Computed values

Calculations on the (100) facet of Pt3Si (Pnma, no. 62) (5.5 Å film) with HSEsol yield a N(E) within ~0.2 eV of EF of 0.480 states/eV per atom.
With PBEsol, we obtain for TaMnGe (P-62m, no. 189) a N(E) within ~0.2 eV of EF of 0.607 states/eV per atom, a DOS spin polarization near EF of 33.62 % and a highest spin magnetic moment among all atomic sites of 0.718 Bohr magnetons.
With optB86b-vdW, we obtain for Ta4Mo3 (C2/m, no. 12) a N(E) within ~0.2 eV of EF of 0.704 states/eV per atom.
Calculations on a slab model of the (001) surface of AuSn4 (about 10 Å thick, with Sb for the outermost Sn) with r2SCAN yield a N(E) within ~0.2 eV of EF of 0.310 states/eV per atom.
Calculations on a slab model of the (10-10) surface of Ti6CuTe2 (about 12 Å thick (on the ordered crystal's own axes), with Hf for the outermost Ti) with r2SCAN yield a N(E) within ~0.2 eV of EF of 0.723 states/eV per atom, a DOS spin polarization near EF of 18.14 % and a highest spin magnetic moment among all atomic sites of 0.708 Bohr magnetons.
Calculations on the (101) surface of FeRh5Ga4 (P4/mmm) (11.7 Å film) with r2SCAN yield a N(E) within ~0.2 eV of EF of 0.321 states/eV per atom, a DOS spin polarization near EF of -10.82 % and a highest spin magnetic moment among all atomic sites of 3.462 Bohr magnetons.
With PBEsol, we obtain for the (100) facet of Pt6Ag5 (C2/m, no. 12) (14.7 Å film) a N(E) within ~0.2 eV of EF of 0.820 states/eV per atom.
With r2SCAN+rVV10, we obtain for the (101) surface of W5Ir4Ni (P4/mmm) (10.8 Å film) a N(E) within ~0.2 eV of EF of 0.689 states/eV per atom.
With HSE06, we obtain for the (110) facet of Ru2AgCu3 (Amm2, no. 38) (4.4 Å film) a N(E) within ~0.2 eV of EF of 0.475 states/eV per atom.
With HSE06, we obtain for the (100) surface of LaCoBC (P4/nmm) (9.3 Å film) (remark: doubtful: the cells may be in different spin or electronic states, so their differences needn't come from the stated change) a N(E) within ~0.2 eV of EF of 0.120 states/eV per atom, a DOS spin polarization near EF of 45.42 % and a highest spin magnetic moment among all atomic sites of 1.749 Bohr magnetons.
Calculations on the (110) surface of Y5Ir4Ni (P4/mmm) (4.7 Å film) with r2SCAN+rVV10 (remark: doubtful) yield a N(E) within ~0.2 eV of EF of 0.538 states/eV per atom.
With LDA, we obtain for a slab model of the (001) surface of Au2SnBi (about 8 Å thick ({10-10} on the underlying hexagonal axes), with Sb for the outermost Bi) a N(E) within ~0.2 eV of EF of 0.472 states/eV per atom.